Computed values

Task: estimate the r2SCAN+rVV10 result for In3AgP2Se2 [P-4m2].
Answer: pressure coefficient of the highest-frequency mode 6.0 cm-1/GPa, Grüneisen constant of the highest-frequency vibration 1.13, minimum mode Grüneisen parameter for frequencies at or above 50 cm-1 -1.1 and K 62 GPa